Calculated properties

[transition-state theory on rev-vdW-DF2//r2SCAN+rVV10] amorphous HfO2 with 6.7 OH per nm², reaction [C6H6N]* + GaMe3 → Me* + [C6H6N]GaMe2 (GaMe3 = trimethylgallium) at a full inhibitor layer of aniline (bound by aniline + OH* → C6H6N* + H2O; 4.2 per nm²), less one molecule per cell,, 1.19 nm² cell, gas at 10 Pa (remark: not checked against measurements; from a constrained structure, not a true saddle; one patch of a glass that a learned potential made; the products lie above the transition state; with estimated vibrations): lg(k/s⁻¹) for the reaction starting from the adsorbed state, 250 °C = -2.7
[transition-state theory on r2SCAN+rVV10] OH-terminated amorphous TiO2 (4.1 OH nm⁻²), reaction O-H* + TiCl4 → O-TiCl3* + HCl at a full inhibitor layer of acetylacetone (enol) (bound by Hacac + OH* → C5H7O2* + H2O; 2.0 per nm²), 1.46 nm² supercell, gas pressure 10 Pa (remark: not checked against measurements; from a constrained structure, not a true saddle; one patch of a glass that a learned potential made; the products lie above the transition state; with estimated vibrations): log10 of the site-normalized net reaction rate in s⁻¹ at 150 °C, with competing channels neglected = 4.2, log10 of the site-normalized net reaction rate in s⁻¹ at 250 °C, with competing channels neglected = 4.2, log10 of the site-normalized net reaction rate in s⁻¹ at 350 °C, with competing channels neglected = 4.0
[transition-state theory on r2SCAN+rVV10] TiN(100) (clean surface), reaction MoO2Cl2 → MoO2Cl2* (between the inhibitors) at a full inhibitor layer of butanoic acid (bound by nPrCOOH → C4H7O2* + ½ H2; 5.6 per nm²), less one molecule per cell,, 1.78 nm² supercell, gas pressure 10 Pa (remark: not checked against measurements; from a constrained structure, not a true saddle; the top may be a constrained point on the way into the layer; with estimated vibrations): log10(k_rev/s⁻¹) at 400 °C = 0.5
[transition-state theory on optB88-vdW//r2SCAN+rVV10] amorphous Si3N4 surface with 4.3 NH2 nm⁻² and 4.3 NH nm⁻², reaction Ru(tmm)(CO)3 → Ru(tmm)(CO)2* + CO (Ru(tmm)(CO)3 = tricarbonyl(trimethylenemethane)ruthenium) at a full inhibitor layer of phenol (bound by phenol → C6H5O* + H*; 1.7 per nm²), less one molecule per cell,, 1.16 nm² supercell, gas pressure 10 Pa (remark: not checked against measurements; its edge-sharing tetrahedra may be unusually reactive; one patch of a glass that a learned potential made; the slab has a lower form; with estimated vibrations): Ea for desorption of the gaseous product (Arrhenius, 250 °C) = 0.21 eV, log10 k_des (k_des in s⁻¹) for the gaseous product at 250 °C = 12.2
[HSE06-D3(BJ)//r2SCAN+rVV10] methylated amorphous SiO2 with 2.8 × 10¹⁴ Si-CH3/cm² and 1.4 × 10¹⁴ OH/cm² (SiOCH model), reaction O-[C3H9Si]* + Cu(hfac)2 → O-Cu(hfac)* + [C3H9Si]hfac (Cu(hfac)2 = bis(hexafluoroacetylacetonato)copper) at a full inhibitor layer of (dimethylamino)trimethylsilane (bound by SiMe3(NMe2) + H* → SiC3H9* + C2H7N; 0.7 per nm²), 1.45 nm² of surface per supercell (remark: not checked against measurements; one patch of a glass that a learned potential made; the slab may have a lower form): reaction energy to the adsorbed products, relative to the separated reactants = 0.32 eV, reaction energy from the separated reactants to the separated products = 1.32 eV
[transition-state theory on optB88-vdW//r2SCAN+rVV10] clean Ru(0001), reaction [C2H3O2]* + Ru(acac)3 → acac* + [C2H3O2]Ru(acac)2* (Ru(acac)3 = tris(acetylacetonato)ruthenium) at a full inhibitor layer of acetic acid (bound by AcOH → C2H3O2* + ½ H2; 7.6 per nm²), 1.57 nm² supercell, gas pressure 10 Pa (remark: not checked against measurements; a structure isn't fully relaxed; a surface atom is drawn up, over an unknown barrier; from a constrained structure, not a true saddle; the final products' energy is unknown; with estimated vibrations): log10 of the site-normalized net reaction rate in s⁻¹ at 150 °C, with competing channels neglected = -65.5, log10 of the site-normalized net reaction rate in s⁻¹ at 250 °C, with competing channels neglected = -54.4, log10 of the site-normalized net reaction rate in s⁻¹ at 350 °C, with competing channels neglected = -46.8
[optB88-vdW//r2SCAN+rVV10] clean Cu(111), reaction Ru(tmm)(CO)3 → Ru(tmm)(CO)2* + CO* (Ru(tmm)(CO)3 = tricarbonyl(trimethylenemethane)ruthenium) at a full inhibitor layer of (dimethylamino)dimethyl(octyl)silane (bound by SiMe2(nOct)(NMe2) → SiC12H28N* + ½ H2; 1.3 per nm²), 1.48 nm² of surface per supercell (remark: not checked against measurements; the inhibitors move aside, over an unknown barrier): reaction energy to the adsorbed products, relative to the separated reactants = -0.61 eV
[transition-state theory on rev-vdW-DF2//r2SCAN+rVV10] clean Pt(111), reaction HfCp(NMe2)3 → Hf(NMe2)3* + C5H5* (HfCp(NMe2)3 = (cyclopentadienyl)tris(dimethylamido)hafnium), 1.07 nm² supercell, gas pressure 10 Pa (remark: this method missed its lab check on sticking probabilities; a lower path may exist; crowded by its periodic images; its electronic state is in doubt; with estimated vibrations): lg(k/s⁻¹) for the reaction starting from the adsorbed state, 250 °C = 3.2
[rev-vdW-DF2//r2SCAN+rVV10] disordered RuO2 on Ru(0001) with an OH density of 3.8 nm⁻² (ruthenium native-oxide model), reaction Ru(tmm)(CO)3 → Ru(tmm)(CO)2* + CO (Ru(tmm)(CO)3 = tricarbonyl(trimethylenemethane)ruthenium) at a full inhibitor layer of pyridine (bound by pyridine → pyridine*; 1.9 per nm²), less one molecule per cell,, 1.57 nm² of surface per supercell (remark: not checked against measurements; its electronic state is in doubt; one patch of a glass that a learned potential made): reaction energy from the separated reactants to the separated products = 0.62 eV
[transition-state theory on HSE06-D3(BJ)//r2SCAN+rVV10] 4H-SiC(0001):H (one Si–H bond per topmost Si), reaction Ru(tmm)(CO)3 → Ru(tmm)(CO)2* + CO (Ru(tmm)(CO)3 = tricarbonyl(trimethylenemethane)ruthenium), 0.98 nm² supercell, gas pressure 10 Pa (remark: r2SCAN+rVV10 missed its lab check on sticking probabilities; on the hexagonally stacked one of this polytype's two terraces): log10 of the site-normalized net reaction rate in s⁻¹ at 150 °C, with competing channels neglected = -16.8, log10 of the site-normalized net reaction rate in s⁻¹ at 250 °C, with competing channels neglected = -13.3, log10 of the site-normalized net reaction rate in s⁻¹ at 350 °C, with competing channels neglected = -11.0, log10 of the site-normalized net reaction rate in s⁻¹ at 450 °C, with competing channels neglected = -9.2
[transition-state theory on rev-vdW-DF2//r2SCAN+rVV10] clean W(110), MoOCl4 adsorbed on a full inhibitor layer of butanethiol (bound by BuSH → C4H9S* + ½ H2; 6.1 per nm²), 1.48 nm² of surface per supercell (remark: not checked against measurements; each molecule is taken to wait as the bound ion; the adsorbed precursor is ionized, so this holds only at about one per cell; with estimated vibrations): Arrhenius desorption activation energy of the intact molecule at 400 °C = 1.40 eV, log10(k_des/s⁻¹) for molecular desorption at 250 °C = 3.1, log10(k_des/s⁻¹) for molecular desorption at 400 °C = 6.1, log10(k_des/s⁻¹) for molecular desorption at 550 °C = 8.0
[transition-state theory on optB88-vdW//r2SCAN+rVV10] bare WC(0001), ending in W, reaction C4H12NSi* → CH3* + C3H9NSi* at a full inhibitor layer of (dimethylamino)trimethylsilane (bound by SiMe3(NMe2) → SiC4H12N* + CH3*; 1.1 per nm²), 0.88 nm² cell (remark: r2SCAN+rVV10 missed its lab check on layers' densities and losses; the products may lie far above their lowest places; with estimated vibrations): log10(k_rev/s⁻¹) at 250 °C = 4.1
[HSE06-D3(BJ)//r2SCAN+rVV10] OH-terminated amorphous Al2O3 (7.2 OH nm⁻²), reaction ZnEt2 → ZnEt* + Et* (ZnEt2 = diethylzinc), 1.11 nm² of surface per supercell (remark: r2SCAN+rVV10 missed its lab check on barriers; an approximate top, which may be no true saddle; one patch of a glass that a learned potential made; other bonds change too; the slab has a lower form): energy of the transition state with respect to the separated reactants = -0.05 eV
[r2SCAN+rVV10] hydroxylated (0001) face of hexagonal La2O3 at an areal OH density of 10.0 nm⁻², reaction Ru(dmbd)(CO)3 → Ru(dmbd)(CO)2* + CO (Ru(dmbd)(CO)3 = tricarbonyl(2,3-dimethylbutadiene)ruthenium), 1.20 nm² of surface per supercell (remark: this method missed its lab check on barriers; a lower path may exist; the slab has a lower form; the surface has many forms, and lower ones may exist): activation barrier relative to the adsorbed state = 1.41 eV, energy of the transition state with respect to the separated reactants = 0.57 eV
[rev-vdW-DF2//r2SCAN+rVV10] Si0.5Ge0.5(100), with OH on each dimer's Si and H on its Ge, on alternate sides of the row, reaction MoF6 → MoF6* (in which the surface's Si-Ge bond parts), 1.22 nm² cell (remark: r2SCAN+rVV10 missed its lab check on barriers; a spin crossing wasn't calculated; an electron probably moves on adsorption; its electronic state is in doubt; one random arrangement of the alloy; the path was followed in a higher electronic state): activation barrier relative to the adsorbed state = 0.75 eV
[transition-state theory on r2SCAN+rVV10] a-WO3 with 4.1 OH/nm² (W native oxide model), reaction Ru(tmm)(CO)3 → Ru(tmm)(CO)2* + CO (Ru(tmm)(CO)3 = tricarbonyl(trimethylenemethane)ruthenium) at a full inhibitor layer of 3-hexyne (bound by hexyne + H* → C6H11*; 2.7 per nm²), 1.46 nm² supercell, gas pressure 10 Pa (remark: not checked against measurements; from a constrained structure, not a true saddle; one patch of a glass that a learned potential made; with estimated vibrations): Arrhenius activation energy Ea with the adsorbed state as initial state, T = 250 °C = 2.16 eV, base-10 logarithm of the Arrhenius A factor for reaction from the adsorbed precursor state in s⁻¹ at 250 °C = 13.0, lg(k/s⁻¹) for the reaction starting from the adsorbed state, 250 °C = -7.8, log10(k_rev/s⁻¹) at 250 °C = 10.2, log10 of the reactive uptake coefficient at 250 °C = -19.8
[transition-state theory on rev-vdW-DF2//r2SCAN+rVV10] Ge(100) (2×1) reconstructed surface with every dimer atom capped by one H, MoOCl4 adsorbed, 1.28 nm² supercell, gas pressure 10 Pa (remark: not checked against measurements; an electron probably moves on adsorption): lg θeq for molecular adsorption at 250 °C, with no reactions considered = -4.3
[r2SCAN+rVV10] clean NiSi(010) (Pnma setting, b the shortest axis), reaction Ru(dmbd)(CO)3 → C9H9O3Ru* + H* (by C-H scission; Ru(dmbd)(CO)3 = tricarbonyl(2,3-dimethylbutadiene)ruthenium), 1.13 nm² of surface per supercell (remark: this method missed its lab check on barriers; a lower path may exist; the slab has a lower form): energy of the transition state with respect to the separated reactants = -0.81 eV
[HSE06-D3(BJ)//r2SCAN+rVV10] AlN(0001), with NH2 on three in four of the top Al atoms and NH3 on the rest, carrying the product of N-H* + Ru(cymene)(chd) → N-Ru(cymene)(chd·H)*, reaction Ru(cymene)(chd·H)* + H2 → RuH(cymene)* + chd·H2, 1.00 nm² of surface per supercell (remark: not checked against measurements; a higher saddle may lie on the way; a lower path may exist; the polar slab has an unscreened field; the precursor's own reaction is doubtful): energy of the transition state with respect to the separated reactants = 1.02 eV, largest barrier from a minimum on the path itself = 0.20 eV